Task: estimate the transition-state theory on optB88-vdW//r²SCAN+rVV10 result for tris(dimethylamino)silane adsorbed on a full inhibitor layer of butanethiol (bound by BuSH → C4H9* + S* + ½ H2; 2.7 per nm²) on bare tungsten(110) (1.48 nm² cell, gas at 10 Pa) (remark: not checked against measurements; with estimated vibrations).
Answer: log10 θ_mol,eq (fractional, non-reactive) at 250 °C -4.6

Q: What does transition-state theory on r²SCAN+rVV10 give for MoCl5 adsorbed on a full inhibitor layer of bis(dimethylamino)dimethylsilane (bound by SiMe2(NMe2)2 + H* → SiC4H12N* + C2H7N; 0.7 per nm²) on methylated amorphous SiO2 (a model of SiOCH), with 2.8 Si-CH3 and 1.4 OH per nm² (1.45 nm² cell, gas at 10 Pa) (remark: not checked against measurements; one patch of a glass that a learned potential made; the adsorbed precursor is ionized, so this holds only at about one per cell; the slab may have a lower form; with estimated vibrations)?
A: The log10 θ_mol,eq (fractional, non-reactive) at 400 °C is -7.0.

Task: estimate the transition-state theory on ωB97M-V//r²SCAN+rVV10 result for HfCl4 adsorbed on β-Si3N4(0001) with 6.0 OH and 6.0 NH per nm² (1.50 nm² cell, gas at 10 Pa) (remark: not checked against measurements; includes a surface proton's move; the slab has a lower form).
Answer: log10 θ_mol,eq (fractional, non-reactive) at 250 °C 0.0

Task: estimate the transition-state theory on optB88-vdW//r²SCAN+rVV10 result for tetrakis(dimethylamido)zirconium adsorbed on a full inhibitor layer of butanethiol (bound by BuSH → C4H9S* + ½ H2; 6.1 per nm²) on bare copper(111) (1.48 nm² cell, gas at 10 Pa) (remark: not checked against measurements; with estimated vibrations).
Answer: log10 θ_mol,eq (fractional, non-reactive) at 250 °C -9.3